According to optB88-vdW on rev-vdW-DF2 geometries, an ordered monolayer of the amine C12H27N (R-NH2 → RNH2*, R = dodecyl) on bare Ti(0001) (5.39 molecules per nm², 2 per cell) (remark: not checked against measurements; r2SCAN+rVV10's magnetism here may be an artefact; noisy by about 0.05 eV) has a φ (uncoated substrate) of 4.58 eV.
At the BEEF-vdW on rev-vdW-DF2 geometries level, an ordered monolayer of the sulfonic acid C10H5F17O3S (R-SO3H → RSO3* + ½ H2, R = 1H,1H,2H,2H-perfluorodecyl) on bare (111)-oriented aluminum surface (coverage 2.9 molecules nm⁻², 1 per surface cell) (remark: not checked against measurements) shows a φ (uncoated substrate) of 4.26 eV.
According to optB88-vdW on rev-vdW-DF2 geometries, an ordered monolayer of the amine C12H27N (R-NH2 → RNH2*, R = dodecyl) on bare (111)-oriented rhodium surface (coverage 4.02 molecules nm⁻², 1 per surface cell) (remark: not checked against measurements; noisy by about 0.05 eV) has a φ (uncoated substrate) of 5.46 eV.
At the optB88-vdW on rev-vdW-DF2 geometries level, an ordered monolayer of the phosphonic acid C11H25O4P (R-PO(OH)2 → RPO3H* + ½ H2, R = 11-hydroxyundecyl) on bare (110)-oriented tantalum surface (coverage 3.72 molecules nm⁻², 2 per surface cell) (remark: not checked against measurements; noisy by about 0.05 eV) shows a φ (uncoated substrate) of 4.98 eV.
At the optB88-vdW on rev-vdW-DF2 geometries level, an ordered monolayer of the phosphonic acid C6H7O3P (R-PO(OH)2 → RPO3H* + ½ H2, R = phenyl) on bare WC(0001), ending in W (coverage 3.42 molecules nm⁻², 1 per surface cell) (remark: not checked against measurements; noisy by about 0.05 eV) shows a φ (uncoated substrate) of 5.07 eV.
According to optB88-vdW on rev-vdW-DF2 geometries, an ordered monolayer of the phosphonic acid C18H39O3P (R-PO(OH)2 → RPO3H* + H*, R = octadecyl, H* on a surface anion) on clean RuO$_{2}$(110) (coverage 3.4 molecules nm⁻², 2 per surface cell) (remark: not checked against measurements; r2SCAN+rVV10's magnetism here may be an artefact; noisy by about 0.05 eV) has a φ (uncoated substrate) of 5.76 eV.
According to rev-vdW-DF2, an ordered monolayer of the phosphonic acid C12H11O3P (R-PO(OH)2 → RPO3H* + ½ H2, R = biphenyl-4-yl) on bare (111)-oriented iridium surface (coverage 4.49 molecules nm⁻², 2 per surface cell) (remark: not checked against measurements) has a φ (uncoated substrate) of 5.79 eV.
At the optB88-vdW on rev-vdW-DF2 geometries level, an ordered monolayer of the carboxylic acid C12H24O3 (R-COOH → RCOO* + ½ H2, R = 11-hydroxyundecyl) on bare (111)-oriented gold surface (coverage 5.49 molecules nm⁻², 2 per surface cell) (remark: not checked against measurements; noisy by about 0.05 eV; without the herringbone reconstruction) shows a φ (uncoated substrate) of 5.49 eV.
According to optB88-vdW on rev-vdW-DF2 geometries, an ordered monolayer of C6H6O (R-OH → RO* + ½ H2, R = phenyl) on bare W(110) (3.54 molecules per nm², 1 per cell) (remark: not checked against measurements; noisy by about 0.05 eV) has a φ (uncoated substrate) of 5.05 eV.
At the optB88-vdW on rev-vdW-DF2 geometries level, an ordered monolayer of the amine C18H39N (R-NH2 → RNH2*, R = octadecyl) on bare (0001)-oriented ruthenium surface (coverage 4.54 molecules nm⁻², 2 per surface cell) (remark: not checked against measurements; noisy by about 0.05 eV) shows a φ (uncoated substrate) of 5.32 eV.
According to optB88-vdW on rev-vdW-DF2 geometries, an ordered monolayer of the phosphonic acid C8H19O3P (R-PO(OH)2 → RPO3H* + ½ H2, R = octyl) on bare (110)-oriented copper surface (coverage 4.46 molecules nm⁻², 2 per surface cell) (remark: not checked against measurements; noisy by about 0.05 eV) has a φ (uncoated substrate) of 4.75 eV.
At the optB88-vdW on rev-vdW-DF2 geometries level, an ordered monolayer of the phosphonic acid C10H6F17O3P (R-PO(OH)2 → RPO3* + H2, R = 1H,1H,2H,2H-perfluorodecyl) on bare (111)-oriented silver surface (coverage 3.47 molecules nm⁻², 1 per surface cell) (remark: not checked against measurements; noisy by about 0.05 eV) shows a φ (uncoated substrate) of 4.77 eV.
According to optB88-vdW on rev-vdW-DF2 geometries, an ordered monolayer of the phosphonic acid C7H9O3P (R-PO(OH)2 → RPO3H* + ½ H2, R = benzyl) on bare (111)-oriented platinum surface (coverage 4.28 molecules nm⁻², 2 per surface cell) (remark: not checked against measurements; noisy by about 0.05 eV) has a φ (uncoated substrate) of 5.99 eV.